Calculated properties

[harmonic transition-state theory on r2SCAN+rVV10//rev-vdW-DF2] reaction Al(CH3)2BrCl* + ScBr2* → Al(CH3)BrCl* + Sc(CH3)Br2* on the Al/Sc-terminated Al3Sc(111) surface (remark: the same calculation in rev-vdW-DF2 missed its lab check on barriers; the saddle is only one stage's, and another may be higher; DFT didn't follow the whole path): log10 of the forward reaction rate per site in s⁻¹ at unit coverages and 200 °C = 2.3, log10 of the forward reaction rate per site in s⁻¹ at unit coverages and 300 °C = 4.1, log10 of the forward reaction rate per site in s⁻¹ at unit coverages and 400 °C = 5.4, common logarithm of the rate constant of the back reaction in s⁻¹ per site, at 300 °C and unit coverages = -0.3
[r2SCAN+rVV10] Si3N4(0001) (β phase, NH2: 6.0 nm⁻², NH: 6.0 nm⁻²), C atom (bonded to 2 H, and to N of the surface) of intact adsorbed CH2, coverage 0.67 per nm² (remark: at best metastable, as a reacted form is lower): d_C-H = 1.10 angstrom, adsorbate–surface C–N bond length = 1.54 angstrom, height above the topmost non-hydrogen atom of the adsorbate-free surface = 1.2 angstrom
[ωB97M-V//ωB97X-D3(BJ)] gas-phase dissociation SnCl2(NCMe)⁻ (in loosely held pieces) → SnCl2⁻ + MeCN, NCMe: acetonitrile (remark: not checked against measurements): fragmentation energy at 0 K = 0.52 eV
[rev-vdW-DF2] the reaction CHCHCHCHCHO* + O* → CHCCHCHCHO* + OH* on Mo(110) (remark: not checked against measurements): energy change of the surface reaction, each species adsorbed on its own = 0.43 eV